Simulation summary

Q: What does DFT (r2SCAN) give for Si: silicon with 3 B and 1 Ga added, and 3 Si removed, structure f10979?
A: The energy relative to the initial configuration is -0.85 eV.

Task: estimate the PBEsol result for SiC: 4H-SiC with 1 C, 2 N and 1 P added, and 3 Si removed, structure 66b968.
Answer: energy relative to the initial configuration -1.60 eV

Task: estimate the PBEsol result for Al2O3: α-Al2O3 with 2 C, 1 O and 1 Si added, and 3 Al removed, in charge state +1, structure 4a201a.
Answer: energy relative to the initial configuration -0.15 eV

Q: What does PBEsol give for HfO2: the (−111) surface of monoclinic HfO2 with 1 O and 4 H added, structure 53e84e?
A: The energy relative to the initial configuration is -2.47 eV.